[DFT-PBEsol] Mg4La4Zn3CdIn4 (P-43m): mean atomic volume = 24.1 Å³/atom
[SevenNet-l3i5 (machine-learned potential)] HgTl2PbBr4 (C2/m) (remark: doubtful: it relaxed to a cell whose proportions differ from the given one's by over 8%): mean atomic volume = 38.8 Å³/atom
[DFT-r2SCAN] CaMgLa4Se3S3 (P2/m): mean atomic volume = 25.5 Å³/atom
[DFT-PBEsol] Ta3MoN4 (P2/m): mean atomic volume = 10.4 Å³/atom